Computed values

| compound | symmetry | case | functional | remark | result |
|---|---|---|---|---|---|
| low-cristobalite SiO₂(101) with surface Si–CH₃ species at an areal density of 4.9 nm⁻² | - | O atom (in O4Ru; bonded to Ru, and to Si of the surface) of reacted RuO4 (turned into CH3O4Ru (with CH3 from the slab, on Si)), coverage 0.61 × 10¹⁴ cm⁻² | PBEsol ΔSCF on r2SCAN+rVV10 geometries | its lab check passed, but had no case like this; other products may be lower | binding energy E_b of the oxygen 1s level with respect to the vacuum level of the surface without adsorbates (calibrated to one measured line) 536.59 eV; oxygen 1s core-electron binding energy shift (ΔCEBE) from the same level in the substrate -0.21 eV |
| hydroxylated α-Al₂O₃(0001) with 5.1 terminal and 5.1 bridging OH per nm² | - | etch step *Al + *OH + HCl(g) → *Al-Cl + H2O(g) (HCl turning OH into H2O), lateral cell size: 1.37 nm² | HSE06-D3(BJ)//r2SCAN+rVV10 | not checked against measurements | reaction energy ΔE_r (free reactants → free products) -0.42 eV; reaction energy ΔE_r (free reactants to adsorbed products, desorption excluded) -1.16 eV; desorption energy of the gas-phase product 0.73 eV |
| substitutional defect Sc_Hf in an unsupported 1T-HfS₂ sheet one monolayer thick | - | - | rev-vdW-DF2 | a shallow level, mostly set by the cell's size; depends on the cell's size; such values missed their lab check | acceptor ionization energy (0/−) 0.22 eV; E_c − ε(0/−) 1.00 eV; ε(0/-1) vs. vacuum -6.30 eV |
| ScF₃(100) at its fivefold site | - | ligand transfer F* + Sn(acac)2 → acac* + SnF(acac), which hands acac to a top Sc atom (originally bonded to 5 F), in-plane supercell area: 1.62 nm2 | r2SCAN+rVV10 | the product has a lower form | product-state length of the new O-Sc bond 2.23 Å |
| clean β-Ga₂O₃(010) surface | - | etch step (*F)(*O)2(*OH)GaF2 → the surface without it + GaF3(g) (GaF3 leaving; once the site has reacted with 3 HF), lateral cell size: 1.37 nm² | r2SCAN+rVV10 | it's only for a move to another site; the saddle may be that of another motion; the surface is metastable, as it has a lower form | Ga-O distance at the transition state (a bond that the reaction breaks, shortest of 3) 2.87 Å; Ga-O distance at the transition state (a bond that the reaction breaks, longest of 3) 4.45 Å; F-Ga bond length at the saddle point, shorter of two broken bonds 3.06 Å; F-Ga distance at the TS (longer of the two bonds cleaved) 4.04 Å |
| beta-Si₃N₄ | P6₃/m | Hf_Si-Vac_N complex, 3-coordinate N site, mean N–Si bond length 1.73 Å, spin-only moments 0 μB (charge +3) and 1 μB (charge +2), charge +2 in a higher-lying local minimum | DFT-r2SCAN | one charge is never the lowest (negative U); one vibration describes it poorly; one charge would lose its carrier to a band; such values missed their lab check | energy of the effective phonon mode at charge +3, 1D configuration coordinate for the +3/+2 transition 26 meV; Huang–Rhys factor for lattice relaxation after the charge-state change +3 → +2, evaluated in charge state +2 44; energy of the effective phonon mode at charge +2, 1D configuration coordinate for the +3/+2 transition 38 meV; emission FWHM at 0 K for electron capture in charge state +3 0.49 eV |
| SiH₃SiH₂SiH₂/CoSi(100) adsorption system (Co/Si-terminated, 4.3 PF₃/nm² preadsorbed) | - | periodic surface cell of 1.17 square nanometres | rev-vdW-DF2 | this method missed its lab check on clean surfaces; an adsorbed state may be short-lived; an adsorbate has partly split | adsorption energy difference from the bare surface (positive if weaker) 2.62 eV |
| hcp Ru (112̄4)[11̄00] symmetric tilt grain boundary containing F | - | 0.65 nm² per solute atom | DFT-PBEsol | only its sign in r2SCAN was checked against measurements | Rice-Wang strengthening energy per solute atom (positive = strengthening, negative = embrittling), solute in its most stable site on either fracture surface -3.99 eV |
| hydroxylated monoclinic HfO2(-111), with 2.3 terminal OH and 2.3 bridging OH per nm², after adding 3.1 HF per nm² | - | one impact of a neutral 25 eV Ar atom, at normal incidence onto a 0 K slab, aimed 0.1 Å from the highest Hf, flight line 0.69 Å from F (0.3 Å above the top) and 0.10 Å from Hf (1.6 Å below the top), depth below the top host atom, heights above it negative | r2SCAN molecular dynamics | the total energy wasn't well conserved; one trajectory, not a mean | potential energy gain after 58.3 fs 8.40 eV; potential energy gain after 96.4 fs 12.65 eV; potential energy gain after 118.4 fs 11.20 eV; potential energy gain after 140.4 fs 10.79 eV; potential energy gain after 181.6 fs 12.24 eV; potential energy gain after 221.9 fs 10.03 eV |
| a shorted capacitor of wurtzite Al0.67Sc0.33N (0001) between Pt(111) electrodes | - | 8 cation planes thick, ordered alloy with zigzag chains of the rarer cation, fcc Pt strained to fit the film, abrupt single-domain model, with 1 N removed and 1 O added for each outermost cation at its top interface, polarized away from the top interface | TASK on r2SCAN+rVV10 geometries | not checked against measurements | out-of-plane electric field E_film (negative if opposed to the polarization P) 2.4 MV/cm |
| (Be, Sn)-codoped w-AlN with Be on 12.5% and Sn on 12.5% of cation sites | - | zero pressure, single Al₃₆Be₆Sn₆N₄₈ SQS realization, lowest switching path found with all atoms free to move independently, 48 f.u. | r2SCAN+rVV10 | not checked against measurements | transition-state energy for polarization switching, relative to the initial polar state 72.7 meV per formula unit |
| gas-phase dissociative electron attachment e⁻ + WCl4(OiPr)2 → WCl3(OiPr)2⁻ + Cl | - | - | B2GP-PLYP-D3(BJ)//ωB97X-D3(BJ) | not checked against measurements | reaction threshold energy from thermochemistry at 0 K 0.72 eV |
| Ir(EtCp)(chd) adsorbed on Ir(211) precovered with 7.7 CO per nm² | - | 1.82 nm² cell, chd: 1,3-cyclohexadiene | RPBE//rev-vdW-DF2 | the same calculation in rev-vdW-DF2 missed its lab check on clean surfaces; an adsorbate's ring lies on the surface, and has nearly left its metal | adsorption energy, with more negative values meaning stronger binding 2.79 eV; adsorption energy difference from the bare surface (positive if weaker) 4.71 eV |
| model 3 of an O vacancy near the interface of SiO₂ on polar 4H-SiC faces | - | 0.6 Å into the amorphous SiO2 from interface 2, the C face, (000-1), of 4H-SiC against SiO2, at a site bonded to 1 C + 1 Si, Fermi level at the VBM of 4H-SiC, against O2 molecules | HISS | one site in one model; not checked against measurements | E_f (q = +1) 3.73 eV |
| a bilayer of WSSe (Se-W-S from the bottom) on WSSe (S-W-Se from the bottom) in AbA BcB stacking | - | at -2% biaxial strain, sites lettered from the bottom, anions in capitals | rev-vdW-DF2 | not checked against measurements; sensitive to the choice of valence shells | interlayer distance between facing atomic planes 3.264 Å |
| antiferrodistortive SrTiO₃ | - | Rh_Ti defect, spin-polarized, total moment 1 μB at charge state 0 and 0 μB at charge state -1 | HISS | depends on the cell's size; may include a distortion of the host itself; such values missed their lab check | emission FWHM at 0 K for electron capture in charge state 0 0.52 eV |
| Zr | P6₃/mmc | Ru on Zr's site at the prismatic ⟨a⟩ edge dislocation, b = 1/3⟨11-20⟩, line direction [0001], slip plane (11̄00), one defect per 10.2 Å of dislocation line | DFT-PBEsol | - | shortest bond length of Ru at the dislocation core 2.56 Å; Löwdin atomic charge of Ru at the dislocation core 0.04 e; distance of the lowest-energy site from the dislocation core centre 1.6 Å; ΔV/V (Voronoi) of its most favorable site in the clean core -4.2 % |
| Nb₃Al | Pm3̄n | free-standing 0.46 nm thick (100) film, 3 atomic planes, Al/Nb termination top and bottom | PBEsol on rescaled r2SCAN geometries | functionals differ widely on its moments | maximum magnetic moment per atomic site 0.14 μ_B; minimum local magnetic moment (negative if antiparallel to the largest) -0.04 μ_B; net total of the atom-resolved magnetic moments (7-atom cell) 0.52 μ_B |
| (110) face of bare niobium | - | ordered monolayer of the amine C4H11N (R-NH2 → RNH2*, R = butyl), 5.21 × 10¹⁴ molecules/cm², 2 per cell | BEEF-vdW on rev-vdW-DF2 geometries | this kind of calculation missed its lab check; such changes were mostly too negative | work function shift ΔΦ on coating -2.73 eV |
| TaC | Fm3̄m | Bi_C defect | PBEsol on r2SCAN geometries | not checked against measurements; may not be converged with the cell's size | solution energy of Bi relative to bulk Bi and diamond 10.18 eV |
| a-In–Ga–Zn–O with cation ratio In:Ga:Zn = 1:1:2 | - | Zn atom (bonded to 4 O; 2.91 Å from the defect) at interstitial H (charge -1; as a hydroxyl; nearest metals Ga at 2.3 Å, Ga at 2.4 Å, In at 2.8 Å, In at 2.8 Å and Zn at 2.9 Å) | HSE06 on r2SCAN geometries | such values missed their lab check; a learned potential made the glass; it may ionize in a larger cell; metals trap two of the electrons, and in HSE06 such forms are almost never as stable as charge +1; includes a lasting rearrangement of the glass | QCC C_Q for Zn-67 -23.4 MHz |
| O vacancy with added H near the Al₂O₃/GaN(0001) interface | - | 1.1 Å into amorphous Al₂O₃ from interface 1 (Ga face, (0001), of GaN) | DFT-r2SCAN | one site in one model; one charge is only metastable; includes a wider rearrangement of the stack; the same calculation in HSE06 missed its lab check | thermodynamic charge-state transition energy (+1/0) from the valence band top of GaN 3.13 eV |
| homogeneous gas-phase silylation step MoF₅ + SiHCl₃ → Mo(SiCl₃)F₄ + HF | - | - | transition-state theory with Eckart tunneling on ωB97M-V//ωB97X-D3(BJ) (ωB97X-V for some structures) | not checked against measurements | log10 rate constant (cm3 molecule-1 s-1, 100 °C, high-P limit) -36.9; log10 rate constant (cm3 molecule-1 s-1, 200 °C, high-P limit) -32.4; log10 rate constant (cm3 molecule-1 s-1, 300 °C, high-P limit) -29.4; log10 rate constant (cm3 molecule-1 s-1, 400 °C, high-P limit) -27.2 |
| 2L MoSSe (SMoSe–SeMoS, AbA BcB stacking) | - | anion sites in capitals, lowest plane first, at a biaxial strain of -2% | r2SCAN+rVV10 | not checked against measurements | interlayer charge transfer (electrons moved from the lower to the upper layer) 0.83 ×10¹² cm⁻² |
| amorphous In-Ga-Zn oxide (In:Ga:Zn = 4:1:1) | - | In atom (bonded to 5 O; 2.64 Å from the defect) at an O vacancy (charge +2; the missing O was bonded to 2 In and 1 Zn; nearest metals In at 2.3 Å, Zn at 2.4 Å, In at 2.6 Å, Zn at 2.9 Å and In at 3.1 Å) | DFT-r2SCAN | such values missed their lab check, which had only other elements; a learned potential made the glass | QCC C_Q for In-115 -292 MHz; EFG asymmetry parameter η 0.57 |
| the aqueous cleavage of the Si-N bond of SiF3-N(CH3)SiH3 (a cluster model of SiCN) by H3PO4 | - | 3 further explicit waters, etchant at 1 mol/L, associative path | PBE0-D3(BJ)/SMD//B3LYP-D4 | this method missed its lab check; no saddle was found, so a constrained structure stands in for it | ΔG‡ of TS4 measured from the separated reactants at 25 °C (Si–N scission and H transfer) 12.7 kJ mol⁻¹ |
| borosilicate glass (BSG) with 4 B atoms per 15 Si atoms (Si₃₀B₈O₇₂ cell) | - | reaction Si-O + HCl → Si-Cl + H-O of one molecule with one Si-O bond, at one 1.62 Å bond selected for a low transition-state energy, attacked Si coordinated by 4 O, leaving O by 1 B and 1 Si, Si–O–B angle 136° | rev-vdW-DF2 on r2SCAN+rVV10 geometries | barely checked against measurements; the glass is a bond-switching model; probably about 0.2 eV too low, to judge by coupled cluster on molecules | transition state energy E_TS (referenced to the free gas and pristine glass) 0.70 eV; E_a (from the molecule's lowest state next to the bond) 0.96 eV |
| gas-phase dissociation YH(NMe2)2 → Y(NMe2)2 + H | - | - | B2GP-PLYP-D3(BJ)//ωB97X-D3(BJ) | not checked against measurements | bond dissociation energy at 0 K 2.96 eV |
| diffusion of the pair of substitutional Cl and a vacancy on Si sites along the (131) twin boundary in C54 TiSi2 | - | axis convention a < b < c (shortest to longest) | DFT-r2SCAN | not checked against measurements | defect segregation energy with respect to bulk TiSi₂ (negative = bound) -1.52 eV |
| 4H-SiC | - | Au_Si defect, 4H polytype, charge +1, spin 1, on the hexagonal site of Si, about Cs symmetry, nucleus: C with 4 Si at 1.88 to 1.89 Å, 2.92 Å from the atom with the most spin | DFT-HSE06 | the ground state is unsure | ¹³C Fermi contact term a 6.08 MHz; dipolar ¹³C hyperfine coupling constant T (A∥ = a_iso + 2T) 1.81 MHz; atomic spin population (Voronoi partitioning) 0.032 electrons; s contribution to the site's PAW-sphere spin magnetisation 0.002 electrons; integrated p spin density inside the atomic PAW sphere 0.018 electrons |
| wurtzite ZnO | P63mc | Si on Zn's site next to Sn on Zn's site, charge +2, Cs symmetry, local vibrational mode: the highest of 6, mainly a stretch of O-Si | RPBE at r2SCAN's lattice | its lab check passed, but had no case like this | harmonic wavenumber ν̃ 880 cm^-1 |
| bare Mo(110) | - | band of the antisymmetric deformation of CH3 bonded to Mo and Si (the higher in wavenumber of 2 such; 2 modes per cell) at the reacting site before the step F* + SiMe3* → SiMe3F (earlier: SiMe3F dissociates at its bond to F), 1.1 nm² cell | DFT-PBEsol | not checked against measurements | surface-normal component of the infrared intensity per cell 0.1 km/mol |